DFT results

- the aqueous cleavage of the Ga-O bond of GaCl2(H2O)-OGa(OH)2(H2O) (a cluster model of Ga2O3) by HCl, 3 further explicit waters, etchant at 1 mol/L, its parts already together, a path on which the metal first binds the new group: ωB97M-V/SMD//B3LYP-D4 (remark: this method missed its lab check; the metal has fewer neighbors than in many solids, so may react far more easily than its film; the metal may hold too few waters; ωB97M-V's barriers on metals are below measured ones; forms with a further bridge, which can be much lower, were left out) ΔG‡ component at 25 °C from the electronic energy in vacuum 38.9 kJ/mol, solvation contribution to the Gibbs free energy of activation (implicit solvent, 25 °C) -11.0 kJ/mol, contribution of the zero-point energy change to the free energy of activation at 25 °C 0.5 kJ/mol, thermal enthalpy component of the free energy barrier at 25 °C -4.2 kJ/mol, -TΔS term in the Gibbs free energy barrier at 25 °C 9.6 kJ/mol
- reaction of HF with Zn(OH)(H2O)2–TeH (model compound for ZnTe) that cleaves the Zn–Te linkage in aqueous solution, 3 added explicit waters, c(etchant) = 1 mol/L, via initial addition of the new group to the metal: ωB97M-V/SMD//B3LYP-D4 (remark: this method missed its lab check; a structure keeps a stray imaginary mode; the metal has fewer neighbors than in many solids, so may react far more easily than its film; the metal may hold too few waters; ωB97M-V's barriers on metals are below measured ones) ΔG‡ component at 25 °C from the electronic energy in vacuum 71.2 kJ/mol, solvation contribution to the Gibbs free energy of activation (implicit solvent, 25 °C) -25.9 kJ/mol, contribution of the zero-point energy change to the free energy of activation at 25 °C -1.8 kJ/mol, thermal enthalpy component of the free energy barrier at 25 °C -0.3 kJ/mol, -TΔS term in the Gibbs free energy barrier at 25 °C 0.8 kJ/mol
- the aqueous cleavage of the Al-N bond of AlF2(H2O)-NHAl(OH)2(H2O) (a cluster model of AlN) by HCl, 3 further explicit waters, etchant at 1 mol/L, its parts already together, a path on which the metal first binds the new group: ωB97M-V/SMD//B3LYP-D4 (remark: this method missed its lab check; the metal has fewer neighbors than in many solids, so may react far more easily than its film; the metal may hold too few waters; ωB97M-V's barriers on metals are below measured ones; forms with a further bridge, which can be much lower, were left out) ΔG‡ component at 25 °C from the electronic energy in vacuum 87.5 kJ/mol, solvation contribution to the Gibbs free energy of activation (implicit solvent, 25 °C) -3.4 kJ/mol, contribution of the zero-point energy change to the free energy of activation at 25 °C -9.5 kJ/mol, thermal enthalpy component of the free energy barrier at 25 °C -0.1 kJ/mol, -TΔS term in the Gibbs free energy barrier at 25 °C -1.2 kJ/mol
- acid hydrolysis of the Si–O bond in SiF3-OSn(OH)3 (tin silicate cluster model) with H3O⁺ in aqueous solution, explicit solvation by 3 further H2O, 1 mol dm⁻³ etchant, by an associative mechanism: ωB97M-V/SMD//B3LYP-D4 (remark: this method missed its lab check; a structure keeps a stray imaginary mode; the metal has fewer neighbors than in many solids, so may react far more easily than its film; the metal may hold too few waters; forms with a further bridge, which can be much lower, were left out) ΔG‡ component at 25 °C from the electronic energy in vacuum 75.6 kJ/mol, solvation contribution to the Gibbs free energy of activation (implicit solvent, 25 °C) -33.9 kJ/mol, contribution of the zero-point energy change to the free energy of activation at 25 °C -8.0 kJ/mol, thermal enthalpy component of the free energy barrier at 25 °C -6.0 kJ/mol, -TΔS term in the Gibbs free energy barrier at 25 °C 13.8 kJ/mol
- Si(CH2OH)(OH)2-OSiH3 cluster (modelling a low-k film or a silane monolayer) undergoing Si-O bond cleavage by OH⁻ in water, explicit solvation by 3 further H2O, 1 mol dm⁻³ etchant, by an associative mechanism: ωB97M-V/SMD//B3LYP-D4 (remark: this method missed its lab check) ΔG‡ component at 25 °C from the electronic energy in vacuum 22.8 kJ/mol, solvation contribution to the Gibbs free energy of activation (implicit solvent, 25 °C) 14.6 kJ/mol, contribution of the zero-point energy change to the free energy of activation at 25 °C 1.8 kJ/mol, thermal enthalpy component of the free energy barrier at 25 °C -5.0 kJ/mol, -TΔS term in the Gibbs free energy barrier at 25 °C 13.4 kJ/mol
- reaction of HCl with HfF3–OHf(OH)3 (model compound for HfO2) that cleaves the Hf–O linkage in aqueous solution, microsolvated by 3 additional H2O, c(preassociated etchant) = 1 mol/L, entering ligand first adds to the metal center: ωB97M-V/SMD//B3LYP-D4 (remark: this method missed its lab check; the metal has fewer neighbors than in many solids, so may react far more easily than its film; the metal may hold too few waters; ωB97M-V's barriers on metals are below measured ones; forms with a further bridge, which can be much lower, were left out) ΔG‡ component at 25 °C from the electronic energy in vacuum 74.9 kJ/mol, solvation contribution to the Gibbs free energy of activation (implicit solvent, 25 °C) -7.7 kJ/mol, contribution of the zero-point energy change to the free energy of activation at 25 °C -2.2 kJ/mol, thermal enthalpy component of the free energy barrier at 25 °C -1.3 kJ/mol, -TΔS term in the Gibbs free energy barrier at 25 °C 2.1 kJ/mol
- reaction of HBr with Al(OH)2(H2O)–PH2 (model compound for AlP) that cleaves the Al–P linkage in aqueous solution, microsolvated by 3 additional H2O, c(preassociated etchant) = 1 mol/L, entering ligand first adds to the metal center: ωB97M-V/SMD//B3LYP-D4 (remark: this method missed its lab check; the metal has fewer neighbors than in many solids, so may react far more easily than its film; the metal may hold too few waters; ωB97M-V's barriers on metals are below measured ones) ΔG‡ component at 25 °C from the electronic energy in vacuum 27.8 kJ/mol, solvation contribution to the Gibbs free energy of activation (implicit solvent, 25 °C) 4.6 kJ/mol, contribution of the zero-point energy change to the free energy of activation at 25 °C 3.5 kJ/mol, thermal enthalpy component of the free energy barrier at 25 °C -3.9 kJ/mol, -TΔS term in the Gibbs free energy barrier at 25 °C 8.7 kJ/mol
- NH3-promoted Si–N hydrolysis of the silicon nitride model cluster Si(NH2)(OH)2-NH2 in water, explicit solvation by 3 further H2O, 1 mol dm⁻³ etchant, by an associative mechanism: ωB97M-V/SMD//B3LYP-D4 (remark: this method missed its lab check; ωB97M-V's Si-N barriers are far below those from measured etch rates) ΔG‡ component at 25 °C from the electronic energy in vacuum -0.8 kJ/mol, solvation contribution to the Gibbs free energy of activation (implicit solvent, 25 °C) -11.1 kJ/mol, contribution of the zero-point energy change to the free energy of activation at 25 °C 13.2 kJ/mol, thermal enthalpy component of the free energy barrier at 25 °C -0.5 kJ/mol, -TΔS term in the Gibbs free energy barrier at 25 °C 50.6 kJ/mol
- Si-C bond oxidation by H2SO5(aq) (low-k organosilicate, cluster model Si(OH)F2-CH3), 1 mol dm⁻³ preassociated etchant, 3 further water molecules treated explicitly, oxidation in more than one elementary step: ωB97M-V/SMD//B3LYP-D4 (remark: this method missed its lab check; B3LYP-D4 and ωB97M-V disagree, so the saddle may be misplaced; probably too high, as this functional overestimates saddles with a long O-O bond) ΔG‡ component at 25 °C from the electronic energy in vacuum 128.4 kJ/mol, solvation contribution to the Gibbs free energy of activation (implicit solvent, 25 °C) -16.3 kJ/mol, contribution of the zero-point energy change to the free energy of activation at 25 °C -8.8 kJ/mol, thermal enthalpy component of the free energy barrier at 25 °C 0.4 kJ/mol, -TΔS term in the Gibbs free energy barrier at 25 °C 50.3 kJ/mol
- reaction of Ge(SiH3)3–SiH3 (model compound for SiGe) with HF and the H3O⁺ ion that cleaves the Ge–Si linkage in water, 1 M pre-complexed etchant, +3 explicit H2O, direct reaction, no adduct formed: ωB97M-V/SMD//B3LYP-D4 (remark: this method missed its lab check; a lower path may exist; ωB97M-V's barriers for Ge and SiGe are far above those from measured etch rates) ΔG‡ component at 25 °C from the electronic energy in vacuum 85.7 kJ/mol, solvation contribution to the Gibbs free energy of activation (implicit solvent, 25 °C) 62.3 kJ/mol, contribution of the zero-point energy change to the free energy of activation at 25 °C -1.9 kJ/mol, thermal enthalpy component of the free energy barrier at 25 °C 3.3 kJ/mol, -TΔS term in the Gibbs free energy barrier at 25 °C 49.2 kJ/mol
- aqueous-phase reaction of HF2⁻ with SiH(SiH3)2-SiH3 (Si cluster model) that breaks the Si-Si bond, explicit solvation by 4 further H2O, 1 mol dm⁻³ etchant, by an associative mechanism: ωB97M-V/SMD//B3LYP-D4 (remark: this method missed its lab check) ΔG‡ component at 25 °C from the electronic energy in vacuum 32.2 kJ/mol, solvation contribution to the Gibbs free energy of activation (implicit solvent, 25 °C) 43.1 kJ/mol, contribution of the zero-point energy change to the free energy of activation at 25 °C -6.1 kJ/mol, thermal enthalpy component of the free energy barrier at 25 °C 1.8 kJ/mol, -TΔS term in the Gibbs free energy barrier at 25 °C 49.6 kJ/mol
- Ti–N bond cleavage in Ti(OH)3-NHTi(OH)3 (a cluster model of an oxidized titanium nitride surface) by H2SO4 in aqueous solution, microsolvated by 3 additional H2O, c(preassociated etchant) = 1 mol/L, entering ligand first adds to the metal center: ωB97M-V/SMD//B3LYP-D4 (remark: this method missed its lab check; the metal has fewer neighbors than in many solids, so may react far more easily than its film; the metal may hold too few waters; ωB97M-V's barriers on metals are below measured ones; forms with a further bridge, which can be much lower, were left out) ΔG‡ component at 25 °C from the electronic energy in vacuum 124.9 kJ/mol, solvation contribution to the Gibbs free energy of activation (implicit solvent, 25 °C) -78.2 kJ/mol, contribution of the zero-point energy change to the free energy of activation at 25 °C -13.8 kJ/mol, thermal enthalpy component of the free energy barrier at 25 °C 2.8 kJ/mol, -TΔS term in the Gibbs free energy barrier at 25 °C -6.3 kJ/mol